| Compound | Symmetry | System | Method | Result |
|---|---|---|---|---|
| tetragonal CeZr₇O₁₆ | P4̄m2 | - | r²SCAN | maximum directional lattice thermal conductivity at room temperature from the Boltzmann transport equation with r2SCAN 2.88 W m-1 K-1 |
| tetragonal CuHg₂AlS₄ | I4̄2m | temperature: 300 | r²SCAN | maximum directional lattice thermal conductivity at room temperature from the Boltzmann transport equation with r2SCAN 1.01 W m-1 K-1; directionally averaged lattice thermal conductivity κl at room temperature for a monoisotopic composition (Peierls–Boltzmann equation, r2SCAN) 0.87 W m-1 K-1; four-phonon scattering rate of heat-carrying phonons normalized to their total rate at room temperature (Boltzmann equation, r2SCAN functional) 39.6 %; Λ50 at room temperature (phonon BTE, r2SCAN) 7.0 nm; lattice thermal conductivity κa at room temperature from r2SCAN BTE calculations 1.01 W m-1 K-1; r2SCAN lattice thermal conductivity κL in the b direction at room temperature from the phonon Boltzmann equation 1.01 W m-1 K-1 |
| tetragonal TiSn₂O₆ | P4₂/mnm | - | r²SCAN | maximum directional lattice thermal conductivity at room temperature from the Boltzmann transport equation with r2SCAN 21.24 W m-1 K-1 |
| LaScTeO6 | P-31c | - | r²SCAN | maximum directional lattice thermal conductivity at room temperature from the Boltzmann transport equation with r2SCAN 6.14 W m-1 K-1 |
| rhombohedral ErCuO₂ | R3̄m | - | r²SCAN | maximum directional lattice thermal conductivity at room temperature from the Boltzmann transport equation with r2SCAN 21.00 W m-1 K-1; relative increase in r²SCAN κ_lat at room temperature on removing phonon-isotope scattering 1.77 % |
| orthorhombic Mg₃MoN₄ | Pmn2₁ | - | r²SCAN | maximum directional lattice thermal conductivity at room temperature from the Boltzmann transport equation with r2SCAN 43.06 W m-1 K-1 |
| rhombohedral In₂(CN₂)₃ | R3̄c | - | r²SCAN | maximum directional lattice thermal conductivity at room temperature from the Boltzmann transport equation with r2SCAN 6.67 W m-1 K-1 |
| LiInSi2O6 | C2/c | - | r²SCAN | maximum directional lattice thermal conductivity at room temperature from the Boltzmann transport equation with r2SCAN 11.09 W m-1 K-1 |